3C-SiC (space group #216), Si vacancy, 3C phase, S = 3/2 center with net charge -1 e, local symmetry close to Td
functional: PBEsol on HSE06 geometries
remark: such values missed their lab check; not corrected for spin contamination; values under 150 MHz may be the supercell's
spin-spin dipolar zero-field splitting parameter D: 0.00 MHz
magnitude of the transverse zero-field splitting from dipolar spin-spin coupling alone: 0.00 MHz